Computed values

## MoAgBrCl6 (space group P1)
r²SCAN+rVV10 results
⟨V_Bader⟩(Ag): 22.4 Å3
⟨V_Bader⟩(Mo): 11.1 Å3
⟨V_Bader⟩(Br): 34.5 Å3
⟨V_Bader⟩(Cl): 27.8 Å3

## CaPd6In6 (space group Immm)
DFT-r2SCAN results
Drude plasma energy ħΩ_p: 4.47 eV
RMS Fermi velocity: 4.97 ×10⁵ m/s
ρλ: 14.3 ×10⁻¹⁶ Ω m²
minimum unscreened plasma frequency: 3.47 eV
max. plasma freq.: 5.85 eV
ρλ product along the best axis: 9.62 ×10⁻¹⁶ Ω m²